DFT results

compound; functional; remark; lg(k_rev/s⁻¹) at 300 °C, site-normalised, unit coverages
reaction Ru(C2H5)Cp(CO)2* + O* → Ru(cyclo[CCHCHCHCH])(C2H5)(CO)2* + OH* on Ru(10-15); harmonic transition-state theory on r2SCAN+rVV10//rev-vdW-DF2; "the same calculation in rev-vdW-DF2 missed its lab check on barriers; an adsorbate's ring lies on the surface, and has nearly left its metal"; -12.0